| formula | space group | theory | result |
|---|---|---|---|
| K3Tl4InI8 | R-3m | r2SCAN+rVV10 | volume per atom 42.4 Å³/atom |
| Sr3Al2TiO9 | P-3m1 | r²SCAN | spectral reflectance R(λ) at 450 nm 7 %; spectral reflectance R(λ) at 550 nm 4 %; spectral reflectance R(λ) at 633 nm 4 %; spectral reflectance R(λ) at 650 nm 3 % |